DFT results

Within scalar-relativistic MP2, an isolated pair of neutral Li and Cs atoms (lowest electronic state found, head-on collision, by centre-of-mass energy) (remark: not checked against measurements) is found to have a r$_{min}$ at 10 eV of 1.491 Å, a r$_{min}$ at 30 eV of 1.149 Å, a r$_{min}$ at 100 eV of 0.802 Å, a r$_{min}$ at 300 eV of 0.559 Å, a r$_{min}$ at 1000 eV of 0.3448 Å and a r$_{min}$ at 3000 eV of 0.2095 Å.

Within r2SCAN, the barium titanium oxide BaTiO$_{3}$ in P4mm (tetragonal perovskite structure, in shear on (010) along [100], other stresses relaxed) (remark: in r2SCAN the structure is unstable, or nearly so, even before it's strained) is found to have a ΔV/V$_{0}$ at shear strain γ = 1.4% of 0.0 %, a ΔV/V$_{0}$ at shear strain γ = 3.5% of 0.0 %, a ΔV/V$_{0}$ at shear strain γ = 7% of 0.2 %, a ΔV/V$_{0}$ at shear strain γ = 10.5% of 0.4 %, a ΔV/V$_{0}$ at shear strain γ = 14% of 0.8 % and a ΔV/V$_{0}$ at shear strain γ = 17.5% of 1.5 %.

N trapped at a vacancy of Al in IrAl in Pm-3m (N next to 3 Al and 2 Ir, including the vacancy's formation, N taken from NH3 with release of H2, removed Al referred to the pure element) was studied in PBEsol on rescaled r²SCAN geometries (remark: not checked against measurements; the real crystal is probably full of vacancies, unlike this ideal one), where its heat of solution without zero-point correction equals 5.63 eV and its E$_{sol}$ incl. r2SCAN ZPE equals 5.24 eV.

Within a collision-limit estimate on PBE0-D3(BJ), the gas-phase reaction [WCl5]2 → 2 WCl5 (remark: not checked against measurements; a ground state's spin is unsure; spin-orbit coupling is treated only roughly) is found to have an upper-bound log10 k(p→∞) at 200 °C, with k in s⁻¹ of 11.7 and an upper-bound log10 k(p→∞) at 300 °C, with k in s⁻¹ of 13.0.

Within r2SCAN, an O atom (neighbours Ga at 1.93 Å (which has 4 O), Ga at 1.96 Å (4 O), Zn at 2.14 Å (4 O), In at 2.41 Å (5 O); 3.15 Å from the defect) at an O vacancy holding two H (charge 0; as two H on metals; the missing O was bonded to 2 In and 2 Zn; nearest metals Zn at 2.1 Å, In at 2.2 Å, Zn at 2.6 Å, In at 3.2 Å and Ga at 3.4 Å) in amorphous InGaZnO4 of low density (5.24 g/cm³) (remark: not checked against measurements; a learned potential made the glass; includes a lasting rearrangement of the glass; with the core hole its sign may differ) is found to have an initial-state ΔBE(O 1s) vs. the O mean in the defect-free film of 1.00 eV and an initial-state oxygen 1s core-electron binding energy minus that of the same atom without the defect of 0.69 eV.

Within HSE06, polar orthorhombic (Pca21) HfO2 with Be on 3.12% of the cation sites and compensating vacancies on 1.56% of the O sites (stress-free, one quasi-random Hf31BeO63 cell) (remark: not checked against measurements) is found to have a cell parameter a of 5.247 Å, a lattice parameter b of 5.050 Å and a lattice constant c of 5.053 Å.

the aqueous [Ni(OH)$_{2}$(H$_{2}$O)$_{4}$]⁺/[Ni(OH)$_{2}$(H$_{2}$O)$_{4}$] redox couple was studied in PBE0-D3(BJ)/SMD//B3LYP-D4 with no outer waters and a literature proton hydration energy (remark: the same calculation in ωB97M-V/SMD missed its lab check; the method's mean absolute error on like measurements is 0.38 V), where its standard reduction potential vs. SHE equals 1.36 V.

Within rev-vdW-DF2, InMe3 adsorbed on bare C54-TiSi2(001) (coverage 0.64 per nm², reacted: split into InC2H6 (on Si and Ti) and CH3 (on Si), 1 In-C bond opened) (remark: not checked against measurements; the thin slab distorts; the surface is metastable, as it has a lower form; other products may be lower) is found to have a reactive adsorption energy from the gas (negative if exothermic) of -2.20 eV.

dissociation of adsorbed CH$_{3}$CH into adsorbed CH$_{2}$CH and an adsorbed H atom on Al-terminated γ-TiAl(110) was studied in harmonic transition-state theory on rev-vdW-DF2 (remark: this method missed its lab check on barriers), where its log10 of the forward rate coefficient in s⁻¹ at 200 °C equals 3.0, its log10 of the forward rate coefficient in s⁻¹ at 300 °C equals 4.7, its log10 of the forward rate coefficient in s⁻¹ at 400 °C equals 5.9 and its log10 of the backward rate constant in site⁻¹ s⁻¹ at 300 °C and unit coverages equals 4.6.

Within PBEsol ΔSCF on r²SCAN geometries, interstitial F in 4H-SiC in P63mc (4H polytype, charge +1, atom: F with 1 C at 1.50 Å and 1 Si at 1.68 Å, part of the defect) (remark: such values missed their lab check, which had only other elements) is found to have a F 1s core-level binding energy shift relative to substitutional F on the C site in charge state +1 of 0.54 eV.

the gas-phase reaction Mo(C6H6)2 → Mo(C6H6) + C6H6 was studied in r²SCAN-D4//PBE0-D3(BJ) (remark: not checked against measurements), where its 298 K enthalpy of reaction equals 344.1 kJ mol⁻¹.

Within r2SCAN, rhombohedral InGaZnO$_{4}$ (R3m) with Lu substituting for 25% of the Zn (3.1×10²¹ dopants per cm³) (crystal with Ga and Zn in separate layers, periodic array of neutral dopants, at the undoped r2SCAN lattice, site symmetry 3m) (remark: not checked against measurements) is found to have an avg. NN bond length at the Lu atom of 2.068 Å, a distance from Lu to its closest neighboring atom of 2.067 Å, a max. Lu NN distance of 2.071 Å, a shift of Lu away from its nominal lattice site of 0.04 Å and an average nearest-neighbor distance of the replaced atom in the undoped crystal of 1.987 Å.

Within optB88-vdW//rev-vdW-DF2, CH$_{3}$CCHCCH$_{2}$* dissociation to CH$_{2}$CCHCCH$_{2}$* + H* on the RhAl(110) surface exposing both Al and Rh (remark: not checked against measurements) is found to have an energy change of the surface reaction, each species adsorbed on its own of -0.05 eV.

the surface reaction MoO$_{2}$(C$_{2}$H$_{5}$)F* + H* ⟶ MoO$_{2}$F* + C$_{2}$H$_{6}$* on the Mo(110) slab was studied in harmonic transition-state theory on optB88-vdW//rev-vdW-DF2 (remark: the same calculation in rev-vdW-DF2 missed its lab check on barriers; the saddle is only one stage's, and another may be higher; DFT didn't follow the whole path), where its log10 of the forward reaction rate per site in s⁻¹ at unit coverages and 200 °C equals 5.4, its log10 of the forward reaction rate per site in s⁻¹ at unit coverages and 300 °C equals 6.9, its log10 of the forward reaction rate per site in s⁻¹ at unit coverages and 400 °C equals 7.9 and its log10 of the backward rate constant in site⁻¹ s⁻¹ at 300 °C and unit coverages equals 7.0.

An O atom (bonded to 1 In and 2 Ga; 3.51 Å from the defect) at an O vacancy holding one H (charge +1; as H on metal; the missing O was bonded to 1 In, 1 Ga and 1 Zn; nearest metals Ga at 1.7 Å, Zn at 1.9 Å, In at 2.9 Å, Zn at 3.5 Å and Ga at 3.5 Å) in amorphous In-Ga-Zn oxide (In:Ga:Zn = 1:2:1) was studied in LAK on r²SCAN geometries (remark: such values missed their lab check; a learned potential made the glass; includes a lasting rearrangement of the glass), where its nuclear quadrupole coupling constant C_Q of ¹⁷O equals 5.34 MHz.

Within r2SCAN, the V_C–H complex in molybdenum carbide MoC in P-6m2 (remark: not checked against measurements) is found to have a log10 of the vacancy concentration per host atom required to trap 50% of the H at 100 °C of -10.1, a log10 of the vacancy concentration per host atom required to trap 50% of the H at 400 °C of -5.8 and a log10 of the vacancy concentration per host atom required to trap 50% of the H at 800 °C of -3.9.

a pair of neutral Sb and Hf atoms in vacuum (lowest electronic state found, head-on collision, by centre-of-mass energy) was studied in scalar-relativistic ωB97M-V (remark: not checked against measurements; lacks spin-orbit coupling, which matters here), where its r$_{min}$ at 1 eV equals 2.050 Å, its r$_{min}$ at 3 eV equals 1.963 Å, its r$_{min}$ at 10 eV equals 1.785 Å, its r$_{min}$ at 30 eV equals 1.545 Å and its r$_{min}$ at 100 eV equals 1.249 Å.

Within r²SCAN on r²SCAN+rVV10 geometries, Si impurity replacing Hf at the 180° DW on (100) in the polar o-phase (Pca2_1) of HfO$_{2}$ (with the tetragonal pattern kept and the polar layers in register, charge 0, defect at (0.5, 0, 0.5) of the non-polar parent's cell, one defect per 51 Å² of wall, wall moving with oxygen staying in its cation tetrahedron) (remark: not checked against measurements; depends on the cell's width) is found to have a domain-wall propagation barrier in the absence of the defect, at equal wall area of 0.321 eV.

CCN* → C2* + N* on the Si-terminated Mo$_{3}$Si(110) surface was studied in harmonic transition-state theory on RPBE//rev-vdW-DF2, where its log10 of the forward rate coefficient in s⁻¹ at 200 °C equals -1.0, its log10 of the forward rate coefficient in s⁻¹ at 300 °C equals 1.4, its log10 of the forward rate coefficient in s⁻¹ at 400 °C equals 3.1 and its log10 of the backward rate constant in site⁻¹ s⁻¹ at 300 °C and unit coverages equals 2.5.

The reaction O-H* + Hf(NO3)4 → O-Hf(NO3)3* + HNO3 at a full inhibitor layer of bis(dimethylamino)dimethylsilane (bound by SiMe2(NMe2)2 + H* → SiC4H12N* + C2H7N; 2.1 per nm²), less one molecule per cell, on a-SiO$_{2}$ with a surface OH coverage of 4.1 per nm² (1.45 nm² cell) was studied in r²SCAN+rVV10 (remark: one patch of a glass that a learned potential made; the reference layer relaxed to a lower form; the slab has a lower form), where its Bader charge on the reacting H atom in the transition state equals 0.64 e and its Bader charge on the reacting Hf atom in the transition state equals 2.73 e.

Within r2SCAN, an In atom (neighbours O at 2.07, 2.08, 2.14, 2.28 and 2.29 Å; nearest metal In at 3.04 Å; 2.19 Å from the defect) at an O vacancy (charge +1; the missing O was bonded to 4 In; nearest metals In at 2.1 Å, In at 2.2 Å, In at 2.4 Å, In at 2.5 Å and Ga at 3.4 Å) in amorphous ternary oxide containing indium and gallium in a mole ratio of 2 to 1 (remark: not checked against measurements; a learned potential made the glass; it may ionize in a larger cell; this method's Ga and In couplings were 30 to 70% too small in two measured radicals; the isotropic part lacks core polarization; this form is never the stable one in HSE06) is found to have an a$_{iso}$(¹¹⁵In) of 677 MHz, a principal ¹¹⁵In hyperfine coupling constant of least magnitude of 657 MHz, a ¹¹⁵In hyperfine coupling tensor principal component (intermediate in magnitude) of 659 MHz and a ¹¹⁵In hyperfine coupling tensor principal component (largest in magnitude) of 714 MHz.

Within PBEsol, wurtzite-type AlN with scandium substituted on 16.7% of the cation sites ((0001) film at -3% biaxial strain, one quasi-random Al40Sc8N48 cell, uniform polarization reversal through the layered hexagonal structure) (remark: not checked against measurements) is found to have a polarization switching barrier of 540.8 meV per formula unit and a ΔE between final and initial polarization states, E$_{final}$ − E$_{initial}$, with dopants kept on their original sites of 1.3 meV per formula unit.

Within LAK on r²SCAN geometries, a Zn atom (neighbours O at 1.90, 1.99, 2.02 and 2.31 Å; nearest metal Zn at 2.87 Å; 2.35 Å from the defect) at interstitial H (charge 0; as H on metal; nearest metals Zn at 1.7 Å, In at 2.2 Å, Zn at 2.4 Å, Zn at 2.6 Å and Zn at 3.2 Å) in amorphous In-Ga-Zn-O (In:Ga:Zn = 1:1:2) (remark: a learned potential made the glass; the structure isn't a minimum in HSE06; the isotropic part lacks core polarization; this form is never the stable one in HSE06) is found to have a ⁶⁷Zn Fermi contact coupling constant of -7.4 MHz, a ⁶⁷Zn hyperfine coupling A$_{xx}$ (smallest-magnitude principal value) of -6.2 MHz, a ⁶⁷Zn hyperfine coupling A$_{yy}$ (intermediate-magnitude principal value) of -7.5 MHz and a principal ⁶⁷Zn HFCC (largest in magnitude) of -8.6 MHz.

Within optB86b-vdW on r²SCAN geometries, vacancy-assisted copper migration in tantalum carbide Ta$_{2}$C in P-3m1 (on Ta's site, paired with a vacancy of Ta, rich limits set by the pure elements or spontaneous vacancies, ignoring other compounds) (remark: the same calculation in r2SCAN missed its lab check; diffusion in real samples may be far faster) is found to have an activation energy for diffusion including vacancy formation in the tantalum-rich limit of 7.66 eV and an activation energy for diffusion including vacancy formation in the carbon-rich limit of 6.67 eV.

Within r2SCAN, the aluminum vacancy in aluminum nitride AlN (net spin 1 μB at charge -2 and 0 μB at charge -3, in a metastable form at charge -2) is found to have a generalized coordinate change ΔQ, charge states -2/-3 of 1.19 amu^½ Å and a largest single-atom relaxation between charge states -2 and -3 of 0.12 Å.

the gas-phase dissociation Ga(CH2Ph)Cl2⁻ → Ga(CH2Ph)Cl⁻ + Cl was studied in ωB97M-V//ωB97X-D3(BJ) (remark: not checked against measurements), where its D(0 K) equals 3.44 eV.

an isolated pair of neutral Al and Ga atoms (lowest electronic state found, head-on collision, by centre-of-mass energy) was studied in scalar-relativistic Hartree-Fock (remark: not checked against measurements), where its r$_{min}$ at 1000 eV equals 0.462 Å and its r$_{min}$ at 3000 eV equals 0.3072 Å.

the reaction of Ta(CH$_{3}$)$_{3}$Cl$_{2}$ with Si$_{2}$H$_{6}$ to form Ta(SiH$_{3}$)(CH$_{3}$)$_{3}$Cl and SiH$_{3}$Cl in the gas phase was studied in PBE0-D3(BJ)//ωB97X-D3(BJ) (remark: not checked against measurements), where its activation enthalpy at 298 K relative to the separated reactants on the singlet surface equals 161.5 kJ mol⁻¹.

Within r²SCAN-D4//ωB97X-D3(BJ), the gas-phase dissociative ionization e⁻ + AsH2(SH) → AsH(SH)⁺ + H + 2 e⁻ (remark: not checked against measurements) is found to have a thermochemical threshold E$_{th}$(0 K) of 10.92 eV.

N on Ge's site next to interstitial H in diamond-cubic Ge in Fd-3m (in its lowest form at each charge) was studied in DD-r²SCAN, where its (0/-) charge transition level above the VBM equals 0.61 eV, its pressure coefficient of the energy separation from the VBM up to the (0/-1) level equals 33 meV/GPa and its d(E$_{C}$ − E$_{T}$)/dp, 0/-1 level equals 16 meV/GPa.

Within r2SCAN, a Ga atom (neighbours O at 1.83, 1.83, 1.92 and 2.02 Å; nearest metal Zn at 2.89 Å; 2.49 Å from the defect) at an O vacancy (charge +2; the missing O was bonded to 1 In and 3 Ga; nearest metals Ga at 2.2 Å, In at 2.3 Å, Ga at 2.5 Å, Ga at 2.6 Å and Ga at 3.0 Å) in amorphous In-Ga-Zn-O (In:Ga:Zn = 1:3:2) (remark: not checked against measurements; a learned potential made the glass; without the cell's charged background, about 0.2 eV higher per unit of positive charge; with the core hole its sign may differ) is found to have an initial-state ΔBE(Ga 1s) vs. the Ga mean in the defect-free film of 0.65 eV and an initial-state gallium 1s core-electron binding energy minus that of the same atom without the defect of 0.51 eV.

the reaction Co(CH2CHCH2)(CO)2* → Co(CO)2* + CH2CHCH2* on Co/Si-terminated CoSi(100) was studied in rev-vdW-DF2 (remark: this method missed its lab check), where its barrier height from the adsorbed reactant to the transition state equals 0.74 eV.